First-principles data

Task: estimate the r2SCAN on r2SCAN+rVV10 geometries result for an isolated slab with 8 metal-atom layers built from bulk ferroelectric Pca21 HfO₂ in the (011) orientation (polar axis c, with 3 NH3 taken up on each face per 37 Å² cell) (remark: not checked against measurements; includes the effect of the field from its faces' net charge).
Answer: excess energy per surface area (mean of both faces, relative to the crystal and free NH3 at 0 K) 0.556 J/m² and energy relative to the bulk monoclinic (P21/c) phase and free NH3 at 0 K 222.8 meV per cation

Q: What does r2SCAN+rVV10 give for an unsupported 2-cation-layer Hf₀.₅Zr₀.₅O₂ (001) slab cleaved from the centrosymmetric orthorhombic Pbcn phase (indexed on a 5.0 × 5.7 × 5.2 Å cell, Hf and Zr in alternate planes, bare) (remark: not checked against measurements; the film left that phase as it relaxed, and what it became depends on the search)?
A: The excess energy per surface area (mean of both faces, relative to the crystal) is 1.585 J/m², the energy relative to the bulk monoclinic (P21/c) phase is 1526.3 meV per cation and the magnitude of the difference between its faces' vacuum levels is 0.00 eV.

Q: What does r2SCAN+rVV10 give for a free-standing (001) film of 6 cation layers cut from polar orthorhombic (Pca21) ZrO2 (polar axis c, with 2 × (F⁻ added on the positive face and O replaced by F on the negative face) per 27 Å² cell, faces named by its polarization as cut) (remark: not checked against measurements; the film left that phase as it relaxed, and what it became depends on the search)?
A: The excess energy per surface area (mean of both faces, relative to the crystal and free HF and H2O at 0 K) is -0.047 J/m², the energy relative to the bulk monoclinic (P21/c) phase and free HF and H2O at 0 K is 21.6 meV per cation and the vacuum level at the polarization's positive face minus that at its negative face is 0.00 eV.